DFT results

At the r²SCAN+rVV10 level, In5CuS8 thiospinel shows a ρ_calc of 4.87 g/cm³, an energy relative to competing phases of -15 meV/atom and a cohesive energy Ec of 3.75 eV per atom. When Cu0.5In2.5S4 (alloy, spinel, Fd-3m) is measured, the density is 4.85 g/cm³ (X-ray density).
According to DFT-PBEsol, LuSiS (P4/nmm) has a 300 K nanowire resistivity for a square cross section 8 nm on a side of 26.2 μΩ-cm.
According to DFT-HSE06, MoBiLuO6 (Pca21) has a calculated direct band gap of 3.56 eV and a calculated SOC-corrected band gap of 3.45 eV.
According to DFT-r2SCAN, Bi5Pd3Sb (P31m) has an average volume per atom of 26 Å³ per atom.
According to DFT-r2SCAN, ZnYbSi (P63/mmc) has a formation energy from the elements of -0.6 eV per atom.
According to DFT-r2SCAN, TiS2 (titanium(IV) sulfide) (P-3m1) (remark: without LO-TO splitting) has a maximum zone-center phonon frequency (no LO-TO splitting) of 374 1/cm.
According to DFT-r2SCAN, Ru2AlSi2 (P-3m1) has an average volume per atom of 14 Å³ per atom.
At the DFT (LDA) level, AlRbS2 (C2/c) shows a TDDFT reflectance at 58.4 nm of 4.5 %, a TDDFT reflectance at 30.4 nm of 0.29 %, a TDDFT absorption depth at 58.4 nm of 15.0 nm, a TDDFT absorption depth at 30.4 nm of 103.0 nm and an absorption length ratio L_abs(30.4 nm)/L_abs(58.4 nm) of 6.9.
According to at 0 K, r²SCAN, WO3 (tungstic oxide) (R3c) has a largest component of the clamped Pockels tensor of 55.22 pm/V, a largest n³r at constant strain of 670.7 pm/V and a maximum clamped electro-optic figure of merit n³r/ε (ε along the field) of 21.09 pm/V.
According to DFT-HSE06, Cs2CaGeCl6 (Fm-3m) has a calculated direct band gap of 4.71 eV.
According to DFT-HSE06, Ga3InAsP3 (Cm) has a calculated energy band gap of 1.6 eV.
At the DFT-r2SCAN level, CaAs2O6 (P-31m) shows an optical dielectric constant of 3.35, a min ω_opt(Γ) of 193 1/cm, a highest phonon frequency at Γ with the non-analytical term correction of 786 1/cm and a mean polar phonon frequency of 285 1/cm.